Calculated properties

When BaZnGa2Si in I-4m2 is calculated with DFT (LDA), the DOS near E_F (about ±0.2 eV) is 0.284 states/eV per atom. When lanthanum platinum iridium phosphide (LaPtIrP2) in I-4m2, No. 119 is calculated with vdW-DF-cx, the V/N is 17 Å³ per atom. We ran PET-OMat-S+D3(BJ) (machine-learned potential) on strontium gallium antimonide (SrGaSb) in P3m1, No. 156 and found that its C44 is 30.90 GPa, its Poisson's ratio (Voigt–Reuss–Hill average) is 0.308, its polycrystalline longitudinal sound velocity is 3.435 km/s, its polycrystalline transverse sound velocity is 1.808 km/s and its Debye temperature from elastic constants is 196.6 K. When La3AlO in Pm-3m (+3.38% shear strain between [110] and [001]) is calculated with DFT-r2SCAN, the DOS near E_F (about ±0.2 eV) is 0.565 states/eV per atom, the direction-averaged Drude plasma frequency is 3.881 eV, the ⟨ρλ⟩ (orientational average) is 18.21 10⁻¹⁶ Ω m², the strain energy E_s is 3.357 meV atom⁻¹ and the shear stress is 1.242 GPa. When wurtzite-derived Mg2PN3 ([001] axis strained uniaxially by +1%) is calculated with r2SCAN+D3(BJ), the strain energy E_s is 0.508 meV atom⁻¹ and the uniaxial stress (+ tensile, − compressive) is 1.527 GPa. We ran DFT-HSE06 on RuCu2Al3 intermetallic in P4/mmm, No. 123 and found that its lowest ω_opt(Γ) (< 0 if imaginary) is 117.1 cm⁻¹. We ran rev-vdW-DF2 on bismuth indium oxide (BiInO3) in Cm, No. 8 and found that its calculated band gap is 2.0 eV. We ran PBEsol+DMFT on brannerite-type MnV2O6 and found that its largest local d moment surviving at long times in the paramagnet is 4.739 μ_B and its maximum instantaneous local moment of a d shell is 4.768 μ_B. When Ta4SnC2As in P-6m2 is calculated with WC, the DOS near E_F (about ±0.2 eV) is 0.400 states/eV per atom. We ran DFT-r2SCAN on HfTi2Sn intermetallic in Pmmm, No. 47 and found that its DOS near E_F (about ±0.2 eV) is 0.986 states/eV per atom, its Fermi velocity averaged over the Fermi surface is 2.868 10⁵ m/s, its direction-averaged Drude plasma frequency is 3.776 eV and its ⟨ρλ⟩ (orientational average) is 12.65 10⁻¹⁶ Ω m². When V2SiSb3 in P-4m2, No. 115 (lattice parameters set to Ti2SiSb3 values) is calculated with PBEsol+DMFT, the largest local d moment surviving at long times in the paramagnet is 0.658 μ_B, the maximum instantaneous local moment of a d shell is 2.053 μ_B and the quasiparticle mass enhancement is 1.502. When hexagonal Co3N is calculated with AM05, the magnetization M is 0.6 μB per atom.